Relaxed structures from a DFT study of interstitial H near the interface of SiO2 on relaxed Si0.25Ge0.75(001)

They can include metastable forms and reference structures, such as a clean host or a free molecule. Learned potentials proposed many of the starting structures, and made any amorphous part.

A periodic cell (Ge70H5O72Si66, net moment 1 μB), relaxed in r2SCAN:
213
Lattice="11.2212 0 0 0 11.2212 0 0.0683 0.5976 30.4881" pbc="T T T"
O 10.575 5.576 0.102
O 10.97 0.455 0.278
O 3.545 11.105 0.417
Ge 6.641 1.169 0.511
Ge 1.703 7.413 0.472
O 5.36 9.296 0.466
Si 4.815 4.832 0.72
Si 6.683 6.384 0.691
Si 1.032 1.578 0.864
Si 9.639 4.507 0.893
Si 9.977 10.258 0.937
Si 5.891 8.353 1.706
Si 2.747 0.321 1.811
Ge 5.656 2.949 1.913
Ge 2.931 5.81 1.857
Ge 0.15 8.628 1.958
Ge 8.294 0.201 2.062
Ge 11.05 3.075 2.146
Ge 8.294 5.754 2.308
Ge 4.146 1.619 3.304
Ge 1.476 4.44 3.348
Ge 4.307 7.262 3.276
Ge 7.014 9.806 3.335
Ge 1.572 10.027 3.342
Ge 9.842 7.283 3.407
Ge 9.713 1.592 3.527
Ge 6.999 4.194 3.579
Ge 5.561 0.102 4.671
Si 2.824 3.016 4.749
Si 2.918 8.623 4.74
Ge 0.029 0.141 4.757
Ge 5.564 5.75 4.778
Ge 0.025 5.806 4.766
Si 8.47 8.621 4.816
Si 8.432 2.947 4.975
Ge 1.439 1.604 6.132
Ge 1.469 7.235 6.118
Ge 7.061 7.167 6.136
Ge 6.988 1.492 6.176
Si 4.178 4.368 6.164
Si 9.861 4.385 6.19
Si 4.224 9.983 6.152
Si 9.848 9.977 6.168
Ge 2.846 0.158 7.542
Ge 5.589 2.966 7.545
Ge 5.635 8.602 7.523
Ge 0.025 2.993 7.559
Ge 2.819 5.777 7.551
Ge 8.461 5.766 7.567
Ge 0.027 8.601 7.559
Ge 8.456 11.351 7.57
Ge 4.204 1.583 9.004
Ge 9.837 1.583 8.983
Ge 7.05 4.338 8.976
Ge 1.437 4.367 8.996
Ge 4.223 7.205 8.962
Ge 9.83 7.197 8.999
Ge 1.45 9.98 8.997
Ge 7.049 9.956 8.991
Si 2.844 3.002 10.39
Si 8.468 2.974 10.375
Ge 11.215 5.744 10.398
Ge 5.609 5.76 10.364
Si 2.857 8.591 10.382
Si 8.432 8.592 10.385
Ge 5.637 11.382 10.397
Ge 11.242 11.384 10.406
Si 9.806 9.965 11.732
Ge 1.462 1.617 11.79
Ge 7.083 1.603 11.784
Si 9.819 4.331 11.772
Si 4.214 4.373 11.759
Ge 1.453 7.16 11.75
Ge 7.028 7.185 11.761
Si 4.237 9.966 11.75
Ge 8.422 5.728 13.137
Ge 11.182 8.548 13.08
Ge 2.906 11.391 13.145
Ge 11.242 3.013 13.21
Ge 5.656 3.059 13.154
Ge 2.827 5.72 13.197
Ge 5.588 8.576 13.182
Ge 8.484 11.369 13.177
Ge 1.391 9.962 14.413
Ge 9.835 7.092 14.547
Ge 4.341 1.611 14.573
Ge 9.844 1.603 14.628
Ge 4.141 7.19 14.629
Ge 7.087 9.922 14.574
Ge 1.449 4.345 14.721
Ge 6.999 4.465 14.677
Si 8.511 8.529 15.929
Si 2.664 8.598 15.912
Ge 0.085 11.35 15.95
Si 2.884 2.875 16.042
Si 8.43 3.023 15.978
Ge 5.761 11.37 15.993
Ge 11.244 5.823 16.129
Ge 5.567 5.925 16.138
Ge 3.774 10.371 17.025
Si 2.044 0.86 17.121
Si 10.314 9.513 17.105
Si 7.224 1.554 17.336
Si 0.838 7.838 17.254
Si 4.27 4.3 17.378
Si 7.063 7.39 17.429
Ge 9.906 4.211 17.48
H 10.926 3.167 17.962
O 8.432 0.909 18.283
O 7.742 6.277 18.396
Si 5.557 2.671 18.536
O 3.31 5.081 18.508
O 6.497 8.552 18.464
H 3.975 10.015 18.495
O 9.897 9.938 18.649
O 1.867 0.805 18.784
O 1.033 7.711 18.906
O 4.374 1.61 18.971
Si 8.89 5.504 19.226
Si 9.017 11.086 19.373
Si 2.938 1.587 19.715
O 0.904 5.224 19.662
Si 2.393 4.625 19.765
O 9.953 6.613 19.775
O 2.285 3.043 19.855
O 6.227 3.179 19.923
Si 0.334 6.71 19.971
Si 6.665 9.165 19.956
O 7.715 10.386 20.044
O 9.979 0.612 20.466
O 8.168 4.828 20.523
O 5.223 9.697 20.504
Si 6.718 4.272 20.986
O 5.599 5.441 21.034
O 7.165 8.013 21.005
O 3.201 0.993 21.181
O 2.998 5.117 21.171
O 3.967 7.514 21.258
O 0.675 7.163 21.481
Si 4.236 5.983 21.697
Si 4.427 8.989 21.735
Si 10.568 11.461 21.938
O 3.138 9.828 22.209
O 10.061 9.949 22.177
O 0.958 11.451 22.179
O 6.843 3.507 22.393
Si 2.566 11.344 22.371
Si 6.949 7.987 22.613
O 5.54 8.761 22.922
O 9.917 1.233 23.03
Si 0.519 6.906 23.064
O 6.93 6.468 23.156
O 4.249 5.843 23.31
O 11.047 5.482 23.386
O 8.148 8.688 23.394
Si 9.672 9.142 23.508
O 10.757 7.99 23.727
O 3.094 0.654 23.808
O 1.948 7.005 23.799
Si 6.574 3.056 23.913
O 5.189 2.247 24.074
O 7.716 1.997 24.34
Si 9.327 1.955 24.344
O 9.845 3.46 24.344
Si 3.229 6.309 24.48
Si 10.156 4.992 24.642
Si 7.201 5.925 24.663
O 6.598 4.421 24.807
O 8.803 5.854 24.85
O 9.691 10.063 24.803
Si 4.08 1.384 24.87
O 2.816 5.006 25.327
O 3.945 7.382 25.447
O 9.807 1.23 25.715
O 3.185 2.433 25.707
O 6.545 6.993 25.704
O 4.752 11.573 25.941
O 11.004 5.109 26.009
Si 10.228 10.922 26.016
O 0.621 10.803 26.144
Si 3.243 3.883 26.393
Si 5.208 7.587 26.439
O 5.234 9.155 26.864
O 4.679 4.19 27.057
Si 4.513 10.574 27.21
O 9.586 10.331 27.385
O 2.904 10.412 27.382
Si 1.439 11.039 27.525
O 2.216 3.881 27.622
Si 10.749 5.067 27.594
O 1.382 1.395 27.842
O 5.03 6.706 27.787
O 9.24 5.558 27.927
O 10.972 3.546 28.177
Si 5.251 5.155 28.219
O 6.812 4.74 28.339
O 0.589 6.091 28.275
Si 1.23 2.893 28.391
O 5.038 11.161 28.644
Si 10.306 9.761 28.716
O 0.63 10.285 28.715
O 10.365 8.164 28.855
Si 8.088 5.417 29.052
Si 0.198 7.085 29.501
O 4.522 4.961 29.649
O 7.574 6.827 29.708
H 7.427 2.292 29.756
O 1.59 2.866 29.964
O 9.481 10.38 29.965
O 8.703 4.459 30.233
H 10.389 1.573 30.254
Si 5.088 11.33 30.282
H 2.758 9.039 30.408

A periodic cell (Ge70H5O72Si66, charge -1), relaxed in r2SCAN:
213
Lattice="11.2212 0 0 0 11.2212 0 0.0683 0.5976 30.4881" pbc="T T T"
Si 9.643 0.11 0.034
O 10.566 5.507 0.091
O 0.022 0.394 0.216
O 5.385 9.296 0.464
O 3.48 11.019 0.473
Ge 6.467 1.259 0.577
Ge 1.594 7.481 0.6
Si 4.768 4.852 0.733
Si 1.031 1.535 0.825
Si 6.692 6.362 0.75
Si 9.627 4.478 0.923
Si 5.897 8.358 1.714
Ge 11.07 8.791 1.819
Si 2.705 0.3 1.871
Ge 8.293 0.296 1.941
Ge 2.878 5.836 1.869
Ge 5.544 2.987 2.013
Ge 11.063 3.037 2.135
Ge 8.321 5.748 2.365
Ge 4.304 7.252 3.291
Ge 7.128 9.807 3.254
Ge 1.481 9.915 3.275
Ge 4.127 1.549 3.367
Ge 1.481 4.397 3.358
Ge 9.946 7.255 3.412
Ge 9.706 1.581 3.509
Ge 7.006 4.183 3.608
Ge 0.031 0.095 4.728
Si 2.9 8.615 4.731
Ge 5.626 11.269 4.659
Si 2.813 2.967 4.789
Ge 0.027 5.739 4.803
Ge 5.569 5.738 4.807
Si 8.517 8.571 4.798
Si 8.441 2.922 4.994
Ge 1.405 1.563 6.142
Ge 1.48 7.197 6.121
Ge 7.067 7.171 6.138
Si 4.242 9.946 6.135
Ge 7 1.462 6.185
Si 4.176 4.341 6.181
Si 9.866 4.346 6.228
Si 9.851 9.959 6.168
Ge 5.634 8.579 7.543
Ge 2.853 11.356 7.529
Ge 0.02 2.947 7.597
Ge 5.595 2.938 7.553
Ge 2.821 5.753 7.57
Ge 8.461 5.755 7.574
Ge 0.034 8.575 7.553
Ge 8.462 11.32 7.584
Ge 9.838 1.542 9.012
Ge 4.205 1.556 9.008
Ge 1.44 4.337 9.011
Ge 7.057 4.316 8.983
Ge 4.229 7.174 8.979
Ge 9.838 7.18 9.005
Ge 1.465 9.949 8.994
Ge 7.054 9.931 9.007
Si 2.85 2.974 10.403
Si 8.472 2.951 10.39
Ge 5.616 5.731 10.379
Ge 11.219 5.721 10.407
Si 2.863 8.564 10.395
Si 8.442 8.57 10.4
Ge 0.033 11.344 10.42
Ge 5.639 11.358 10.407
Ge 1.469 1.588 11.8
Ge 7.084 1.582 11.795
Si 4.218 4.347 11.773
Si 9.826 4.31 11.784
Ge 1.455 7.137 11.763
Ge 7.036 7.161 11.771
Si 4.243 9.943 11.762
Si 9.815 9.938 11.751
Ge 8.431 5.708 13.149
Ge 11.188 8.523 13.1
Ge 5.661 3.037 13.169
Ge 11.249 2.988 13.22
Ge 2.833 5.698 13.21
Ge 5.596 8.554 13.194
Ge 8.491 11.348 13.188
Ge 2.912 11.367 13.158
Ge 1.399 9.94 14.429
Ge 4.345 1.588 14.586
Ge 9.851 1.582 14.641
Ge 9.84 7.071 14.564
Ge 4.149 7.169 14.642
Ge 7.093 9.903 14.587
Ge 1.454 4.323 14.732
Ge 7.007 4.447 14.685
Si 8.518 8.514 15.945
Si 2.674 8.577 15.926
Si 8.437 3.007 15.987
Ge 0.094 11.332 15.967
Ge 5.767 11.352 16.008
Si 2.89 2.855 16.055
Ge 11.251 5.801 16.143
Ge 5.582 5.91 16.151
Ge 3.781 10.351 17.043
Si 2.053 0.843 17.142
Si 10.324 9.495 17.122
Si 7.233 1.539 17.343
Si 0.849 7.817 17.268
Si 4.285 4.279 17.38
Si 7.072 7.382 17.449
Ge 9.91 4.192 17.492
H 10.925 3.147 17.982
O 8.451 0.895 18.278
O 7.755 6.273 18.418
Si 5.568 2.655 18.546
O 3.335 5.072 18.511
O 6.509 8.545 18.488
H 3.979 9.992 18.513
O 9.908 9.923 18.666
O 1.883 0.793 18.807
O 1.048 7.689 18.92
O 4.397 1.584 18.991
Si 8.902 5.488 19.239
Si 9.035 11.083 19.379
Si 2.961 1.572 19.735
O 0.924 5.195 19.652
Si 2.42 4.615 19.769
O 9.974 6.588 19.79
O 2.323 3.034 19.867
O 6.221 3.193 19.931
Si 0.355 6.677 19.979
Si 6.679 9.171 19.975
O 7.726 10.396 20.052
O 9.999 0.629 20.457
O 8.179 4.816 20.536
O 5.237 9.707 20.522
Si 6.721 4.279 20.998
O 5.618 5.463 21.046
O 7.183 8.03 21.03
O 3.215 0.99 21.205
O 3.02 5.124 21.17
O 3.98 7.526 21.267
O 0.714 7.1 21.491
Si 4.25 5.995 21.708
Si 4.437 8.999 21.753
Si 10.579 11.463 21.933
O 10.09 9.931 22.103
O 3.143 9.831 22.224
O 0.966 11.464 22.201
O 6.832 3.516 22.402
Si 2.576 11.348 22.4
Si 6.967 8.014 22.641
O 5.549 8.775 22.94
O 9.9 1.225 23.018
Si 0.539 6.866 23.076
O 6.965 6.498 23.184
O 4.259 5.857 23.318
O 11.088 5.443 23.433
O 8.159 8.752 23.406
Si 9.709 9.146 23.453
O 10.734 7.944 23.67
O 3.117 0.651 23.832
O 1.959 7.013 23.82
Si 6.572 3.069 23.927
O 5.184 2.27 24.091
Si 9.319 1.942 24.348
O 7.708 1.998 24.332
O 9.844 3.446 24.355
Si 3.245 6.317 24.501
Si 10.175 4.969 24.687
Si 7.227 5.939 24.691
O 9.854 10.112 24.693
O 6.612 4.437 24.815
Si 4.092 1.392 24.902
O 8.828 5.849 24.87
O 2.834 5.008 25.336
O 3.97 7.394 25.455
O 9.777 1.209 25.716
O 3.185 2.436 25.727
O 6.566 7.008 25.725
Si 10.297 10.922 25.977
O 4.791 11.595 25.967
O 11.007 5.078 26.057
O 0.688 10.93 26.123
Si 3.246 3.888 26.417
Si 5.224 7.602 26.463
O 5.253 9.171 26.886
O 4.693 4.196 27.059
Si 4.534 10.595 27.242
O 9.658 10.187 27.261
O 2.929 10.436 27.37
Si 1.47 11.077 27.541
O 2.226 3.898 27.639
Si 10.774 5.079 27.655
O 5.036 6.71 27.798
O 1.435 1.413 27.939
O 9.256 5.556 27.975
Si 5.269 5.157 28.226
O 11.018 3.577 28.258
O 6.831 4.754 28.319
O 0.6 6.145 28.286
Si 1.274 2.92 28.482
O 0.657 10.224 28.644
Si 10.323 9.737 28.677
O 5.031 11.181 28.684
O 10.331 8.159 28.943
Si 8.09 5.41 29.087
H 9.249 1.746 29.572
Si 0.2 7.092 29.561
O 4.552 4.953 29.658
H 7.126 2.445 29.79
O 7.541 6.807 29.75
O 9.467 10.488 29.803
O 1.718 2.955 30.029
O 8.656 4.447 30.28
Si 5.031 11.336 30.334
H 2.723 8.998 30.473

A periodic cell (Ge70H5O72Si66, charge -1), relaxed in r2SCAN:
213
Lattice="11.2212 0 0 0 11.2212 0 0.0683 0.5976 30.4881" pbc="T T T"
O 10.576 5.511 0.093
O 0.132 0.198 0.299
Ge 6.511 1.2 0.43
O 5.372 9.271 0.443
Ge 1.655 7.42 0.515
O 3.493 11.015 0.477
Si 4.795 4.848 0.73
Si 6.69 6.399 0.741
Si 1.021 1.474 0.822
H 9.23 1.75 0.814
Si 10.161 10.396 0.793
Si 9.633 4.445 0.892
Ge 8.529 0.583 1.699
Si 5.944 8.414 1.736
Si 2.763 0.356 1.87
Ge 5.612 2.937 1.933
Ge 2.919 5.836 1.893
Ge 0.072 8.634 1.985
Ge 11.072 3.014 2.123
Ge 8.321 5.723 2.318
Ge 7.21 9.976 3.188
Ge 1.477 4.391 3.331
Ge 4.336 7.289 3.277
Ge 1.565 10.011 3.343
Ge 4.186 1.577 3.369
Ge 9.849 7.251 3.44
Ge 9.759 1.593 3.577
Ge 7.014 4.167 3.581
Si 2.936 8.621 4.749
Ge 5.647 11.273 4.657
Ge 0.044 0.115 4.797
Si 2.835 2.993 4.769
Ge 5.581 5.741 4.783
Ge 0.042 5.77 4.776
Si 8.451 8.643 4.778
Si 8.451 2.937 5.004
Ge 1.485 7.215 6.12
Ge 7.079 7.176 6.123
Si 4.257 9.986 6.144
Ge 7.001 1.476 6.186
Ge 1.45 1.587 6.155
Si 4.189 4.354 6.174
Si 9.867 4.382 6.212
Si 9.848 9.947 6.176
Ge 5.642 8.587 7.527
Ge 2.868 0.15 7.551
Ge 0.031 2.976 7.576
Ge 5.602 2.951 7.554
Ge 2.829 5.763 7.561
Ge 8.463 5.771 7.577
Ge 0.035 8.58 7.562
Ge 8.468 11.333 7.578
Ge 4.217 1.574 9.018
Ge 9.844 1.563 8.994
Ge 7.06 4.328 8.983
Ge 1.444 4.352 9.007
Ge 4.232 7.192 8.969
Ge 9.839 7.188 9.012
Ge 7.058 9.941 8.997
Ge 1.462 9.965 8.997
Si 2.851 2.988 10.402
Si 8.473 2.96 10.383
Ge 5.615 5.745 10.372
Ge 11.219 5.728 10.407
Si 2.863 8.576 10.389
Si 8.441 8.583 10.396
Ge 0.029 11.364 10.413
Ge 5.646 11.366 10.406
Si 9.811 9.955 11.744
Ge 1.466 1.601 11.796
Ge 7.089 1.589 11.79
Si 9.823 4.317 11.78
Si 4.217 4.362 11.768
Ge 1.455 7.148 11.756
Ge 7.033 7.173 11.767
Si 4.243 9.953 11.757
Ge 8.425 5.715 13.144
Ge 11.185 8.535 13.088
Ge 5.659 3.045 13.159
Ge 11.243 2.996 13.219
Ge 2.827 5.707 13.205
Ge 5.591 8.562 13.188
Ge 2.908 11.376 13.151
Ge 8.488 11.358 13.189
Ge 1.392 9.949 14.421
Ge 4.34 1.598 14.577
Ge 9.844 1.591 14.64
Ge 9.837 7.081 14.553
Ge 4.14 7.179 14.634
Ge 7.088 9.91 14.581
Ge 1.448 4.332 14.728
Ge 6.999 4.452 14.681
Si 8.511 8.518 15.935
Si 2.665 8.586 15.92
Si 2.882 2.861 16.047
Si 8.427 3.011 15.987
Ge 0.085 11.337 15.96
Ge 5.758 11.357 15.997
Ge 11.243 5.81 16.137
Ge 5.564 5.912 16.14
Ge 3.773 10.36 17.032
Si 2.043 0.848 17.131
Si 10.312 9.501 17.115
Si 7.214 1.542 17.337
Si 0.838 7.827 17.261
Si 4.263 4.29 17.379
Si 7.055 7.382 17.426
Ge 9.898 4.203 17.489
H 10.913 3.161 17.984
O 8.418 0.894 18.289
O 7.729 6.273 18.401
Si 5.552 2.666 18.537
O 3.296 5.073 18.504
O 6.485 8.547 18.457
H 3.972 10.008 18.503
O 9.892 9.929 18.658
O 1.869 0.79 18.795
O 1.034 7.703 18.915
O 4.373 1.609 18.993
Si 8.882 5.504 19.228
Si 9.008 11.075 19.379
Si 2.933 1.582 19.727
O 0.888 5.215 19.658
Si 2.378 4.618 19.76
O 9.945 6.617 19.768
O 2.271 3.035 19.852
O 6.24 3.185 19.912
Si 0.325 6.704 19.973
Si 6.65 9.153 19.953
O 7.707 10.369 20.049
O 9.967 0.614 20.467
O 8.161 4.843 20.533
O 5.209 9.688 20.5
Si 6.709 4.279 20.984
O 5.577 5.436 21.026
O 7.138 7.992 20.994
O 3.19 0.998 21.196
O 2.98 5.113 21.165
O 3.951 7.508 21.263
O 0.66 7.146 21.486
Si 4.218 5.975 21.7
Si 4.413 8.984 21.734
Si 10.557 11.461 21.941
O 3.124 9.826 22.203
O 10.058 9.941 22.15
O 0.947 11.453 22.185
O 6.831 3.514 22.387
Si 2.555 11.342 22.384
Si 6.931 7.972 22.605
O 5.53 8.759 22.917
O 9.901 1.232 23.029
Si 0.499 6.892 23.07
O 6.904 6.457 23.155
O 4.226 5.823 23.309
O 11.018 5.474 23.392
O 8.143 8.67 23.363
Si 9.662 9.139 23.485
O 10.747 7.991 23.722
O 3.091 0.638 23.82
O 1.93 6.986 23.797
Si 6.553 3.057 23.904
O 5.164 2.253 24.043
Si 9.301 1.948 24.348
O 7.69 1.991 24.321
O 9.819 3.455 24.351
Si 3.21 6.294 24.485
Si 10.133 4.987 24.658
Si 7.177 5.92 24.667
O 6.575 4.415 24.805
O 8.778 5.85 24.847
O 9.66 10.088 24.752
Si 4.081 1.385 24.872
O 2.798 4.999 25.34
O 3.928 7.388 25.424
O 9.754 1.219 25.72
O 3.183 2.43 25.704
O 6.52 6.991 25.699
O 4.795 11.597 25.933
O 10.98 5.116 26.017
Si 10.206 10.912 25.991
O 0.601 10.835 26.069
Si 3.216 3.872 26.414
Si 5.182 7.596 26.429
O 5.226 9.166 26.832
O 4.653 4.197 27.07
Si 4.503 10.584 27.188
O 9.587 10.251 27.329
O 2.893 10.436 27.261
Si 1.422 11.033 27.46
O 2.179 3.844 27.622
Si 10.74 5.074 27.613
O 1.332 1.373 27.833
O 4.979 6.724 27.773
O 9.239 5.595 27.942
O 10.948 3.554 28.18
Si 5.236 5.179 28.215
O 6.807 4.811 28.289
O 0.599 6.092 28.274
Si 1.187 2.865 28.418
O 0.665 10.168 28.595
O 4.966 11.134 28.65
Si 10.323 9.718 28.674
O 10.34 8.124 28.876
Si 8.069 5.464 29.055
Si 0.186 7.059 29.521
H 7.08 2.438 29.624
O 4.532 4.983 29.653
O 7.528 6.861 29.727
O 9.557 10.397 29.907
O 1.605 2.86 29.968
O 8.638 4.494 30.233
Si 5.023 11.303 30.296
H 2.71 9.044 30.45

A periodic cell (Ge70H5O72Si66, charge -1), relaxed in r2SCAN:
213
Lattice="11.2212 0 0 0 11.2212 0 0.0683 0.5976 30.4881" pbc="T T T"
H 9.721 2.626 0.265
O 3.647 11.165 0.425
O 0.015 0.345 0.464
Ge 6.771 1.169 0.519
Ge 1.673 7.293 0.544
O 5.423 9.314 0.493
Si 9.587 4.091 0.595
Si 4.917 4.85 0.709
Si 6.769 6.441 0.692
Si 1.006 1.588 0.899
Si 10.162 10.406 0.881
Si 5.96 8.388 1.747
Si 2.832 0.427 1.799
Ge 5.758 2.944 1.921
Ge 3.017 5.779 1.923
Ge 0.162 8.624 1.977
Ge 8.441 0.229 2.09
Ge 8.484 5.586 2.117
Ge 11.202 3.197 2.249
Ge 4.273 1.601 3.331
Ge 4.384 7.279 3.302
Ge 7.151 9.824 3.341
Ge 1.662 10.037 3.295
Ge 9.932 7.156 3.351
Ge 9.853 1.645 3.541
Ge 7.127 4.221 3.541
Ge 1.655 4.393 3.474
Ge 0.117 0.121 4.749
Si 2.987 8.636 4.747
Ge 5.681 11.303 4.698
Si 2.995 2.981 4.838
Ge 5.671 5.741 4.778
Ge 0.14 5.782 4.798
Si 8.579 8.543 4.785
Si 8.521 2.957 4.983
Ge 1.526 1.577 6.143
Ge 1.551 7.239 6.14
Ge 7.147 7.158 6.144
Ge 7.084 1.5 6.189
Si 4.314 4.358 6.218
Si 9.945 4.383 6.209
Si 9.94 9.939 6.152
Si 4.309 9.976 6.162
Ge 5.708 8.584 7.536
Ge 0.106 2.97 7.568
Ge 5.699 2.954 7.594
Ge 2.904 5.768 7.561
Ge 8.539 5.759 7.588
Ge 0.104 8.592 7.58
Ge 8.54 11.322 7.556
Ge 2.922 11.367 7.562
Ge 4.275 1.575 9.022
Ge 9.911 1.557 8.985
Ge 7.142 4.33 9.014
Ge 1.509 4.355 9
Ge 4.294 7.192 8.98
Ge 9.899 7.194 9.016
Ge 7.121 9.949 8.993
Ge 1.524 9.969 9.018
Si 2.903 2.989 10.404
Si 8.547 2.95 10.395
Ge 0.055 5.726 10.405
Ge 5.673 5.744 10.384
Si 2.92 8.572 10.401
Si 8.492 8.583 10.397
Ge 0.083 11.367 10.424
Ge 5.699 11.364 10.407
Si 9.859 9.955 11.747
Ge 1.514 1.608 11.804
Ge 7.139 1.587 11.792
Si 9.882 4.318 11.788
Si 4.264 4.361 11.772
Ge 1.501 7.145 11.76
Ge 7.083 7.178 11.774
Si 4.294 9.953 11.763
Ge 8.471 5.715 13.146
Ge 11.224 8.529 13.092
Ge 0.067 2.998 13.231
Ge 5.702 3.04 13.158
Ge 2.864 5.702 13.207
Ge 5.634 8.562 13.198
Ge 2.951 11.374 13.153
Ge 8.529 11.351 13.192
Ge 1.426 9.951 14.42
Ge 4.379 1.597 14.577
Ge 9.875 1.594 14.642
Ge 9.87 7.083 14.565
Ge 4.168 7.179 14.631
Ge 7.125 9.911 14.591
Ge 1.483 4.335 14.74
Ge 7.035 4.452 14.676
Si 2.691 8.584 15.92
Si 2.915 2.853 16.045
Si 8.447 3.007 15.988
Si 8.535 8.513 15.953
Ge 0.111 11.335 15.957
Ge 5.788 11.356 16.003
Ge 5.585 5.903 16.128
Ge 0.046 5.808 16.151
Ge 3.799 10.358 17.03
Si 2.069 0.842 17.127
Si 10.329 9.514 17.13
Si 0.856 7.836 17.26
Si 7.224 1.551 17.35
Si 4.282 4.29 17.375
Si 7.056 7.372 17.427
Ge 9.907 4.196 17.495
H 10.917 3.151 17.993
O 8.427 0.914 18.309
O 7.7 6.241 18.396
O 3.291 5.096 18.461
O 6.477 8.529 18.462
H 3.993 10.009 18.5
Si 5.556 2.669 18.558
O 9.912 9.959 18.67
O 1.885 0.779 18.789
O 1.041 7.715 18.915
O 4.385 1.607 19.024
Si 8.864 5.493 19.226
Si 9.001 11.083 19.397
O 0.868 5.215 19.597
Si 2.927 1.592 19.726
Si 2.365 4.632 19.708
O 9.927 6.628 19.717
O 2.266 3.049 19.789
O 6.253 3.187 19.927
Si 0.305 6.698 19.937
Si 6.627 9.154 19.952
O 7.691 10.364 20.032
O 9.922 0.615 20.52
O 5.181 9.7 20.478
O 8.151 4.859 20.55
Si 6.699 4.289 21.002
O 5.554 5.434 21.032
O 7.105 8.014 21.019
O 2.954 5.128 21.115
O 3.132 1.044 21.217
O 3.928 7.519 21.243
O 0.613 7.103 21.46
Si 4.183 5.983 21.679
Si 4.366 9.005 21.709
Si 10.502 11.461 21.999
O 3.065 9.844 22.152
O 10.029 9.933 22.203
O 0.894 11.479 22.222
O 6.82 3.528 22.409
Si 2.505 11.356 22.387
Si 6.867 8.016 22.627
O 5.463 8.807 22.91
Si 0.384 6.803 23.026
O 9.822 1.203 23.101
O 6.825 6.502 23.171
O 10.87 5.387 23.299
O 4.146 5.822 23.285
O 8.053 8.742 23.403
Si 9.605 9.106 23.514
O 10.607 7.878 23.669
O 3.055 0.613 23.832
O 1.797 6.893 23.778
Si 6.483 3.074 23.92
O 5.097 2.26 24.025
Si 9.227 1.91 24.433
O 7.619 2.025 24.382
O 9.802 3.396 24.495
Si 3.125 6.296 24.456
Si 10.042 4.967 24.634
Si 7.064 5.936 24.681
O 6.432 4.443 24.801
O 8.664 5.795 24.835
O 9.71 9.974 24.83
Si 4.025 1.395 24.876
O 3.816 7.478 25.308
O 2.791 5.021 25.367
O 3.102 2.432 25.695
O 6.391 7.022 25.696
O 9.632 1.114 25.783
O 10.95 5.245 25.928
O 4.759 11.637 25.951
Si 10.176 10.839 26.071
O 0.574 10.842 26.168
Si 3.159 3.866 26.427
Si 5.026 7.642 26.376
O 5.097 9.196 26.83
O 4.599 4.139 27.095
Si 4.485 10.654 27.232
O 9.585 10.149 27.411
O 2.878 10.625 27.423
Si 10.707 5.248 27.525
O 2.12 3.859 27.631
Si 1.359 11.109 27.568
O 4.691 6.738 27.674
O 9.222 5.836 27.832
O 1.127 1.444 27.903
O 6.762 5.126 27.977
O 10.868 3.727 28.115
Si 5.166 5.249 28.124
O 0.599 6.276 28.123
Si 1.055 2.964 28.433
O 0.646 10.194 28.7
O 5.1 11.167 28.656
Si 10.311 9.711 28.798
Si 7.971 5.731 28.862
O 10.324 8.143 29.147
Si 0.178 6.964 29.548
O 4.65 5.001 29.633
O 7.424 7.105 29.595
H 7.546 2.321 29.775
O 1.457 2.962 29.987
O 8.311 4.713 30.043
O 9.536 10.489 29.975
O 10.678 5.753 30.325
Si 5.175 11.352 30.299
H 2.718 8.873 30.378
